non-crystalline SiO2 with 1 mol of OH per 6 mol of Si (simulation cell Si36O75H6), one Cl2 molecule
functional: r²SCAN+rVV10
remark: not checked against measurements; the glass is a bond-switching model
solution energy E_sol at the lowest-energy site (gas-phase reference, negative = bound, median over 5 simulation cells): -0.57 eV
incorporation energy with zero-point correction at the most stable site (from the free gas, negative if exothermic, median over 5 cells): -0.54 eV

ZrSiO4 in non-crystalline form, one H2 molecule
functional: PBE0-D3(BJ) on r²SCAN+rVV10 geometries
remark: not checked against measurements; a learned potential made the glass
solution energy E_sol at the lowest-energy site (gas-phase reference, negative = bound, median over 5 simulation cells): -0.15 eV

amorphous SiO_x network with stoichiometry x = 1.75 (represented by Si40O70), one N2 molecule
functional: PBE0-D3(BJ) on r²SCAN+rVV10 geometries
remark: not checked against measurements; the glass is a bond-switching model
solution energy E_sol at the lowest-energy site (gas-phase reference, negative = bound, median over 5 simulation cells): -0.30 eV

SnO2 in non-crystalline form, one He atom
functional: rev-vdW-DF2 on r²SCAN+rVV10 geometries
remark: not checked against measurements; a learned potential made the glass
solution energy E_sol at the lowest-energy site (gas-phase reference, negative = bound, median over 5 simulation cells): 0.33 eV

amorphous GeO2, one Ar atom
functional: PBE0-D3(BJ) on r²SCAN+rVV10 geometries
remark: not checked against measurements; a learned potential made the glass
solution energy E_sol at the lowest-energy site (gas-phase reference, negative = bound, median over 5 simulation cells): -0.21 eV

amorphous LaAlO3, one Ar atom
functional: r²SCAN+rVV10
remark: not checked against measurements; a learned potential made the glass; in some cells counted from a lower form of the glass, or a structure isn't fully relaxed
solution energy E_sol at the lowest-energy site (gas-phase reference, negative = bound, median over 5 simulation cells): 0.80 eV
incorporation energy with zero-point correction at the most stable site (from the free gas, negative if exothermic, median over 5 cells): 0.83 eV

HfAl2O5 in non-crystalline form, one N2 molecule
functional: r²SCAN on r²SCAN+rVV10 geometries
remark: not checked against measurements; a learned potential made the glass; for the intact gas, which may also react with the glass; in some cells counted from a lower form of the glass
solution energy E_sol at the lowest-energy site (gas-phase reference, negative = bound, median over 5 simulation cells): 1.20 eV

amorphous SiO2 structure of typical density obtained via bond-switching moves, one HF molecule
functional: r²SCAN+rVV10
remark: not checked against measurements; the glass is a bond-switching model
solution energy E_sol at the lowest-energy site (gas-phase reference, negative = bound, median over 5 simulation cells): -0.59 eV
incorporation energy with zero-point correction at the most stable site (from the free gas, negative if exothermic, median over 5 cells): -0.52 eV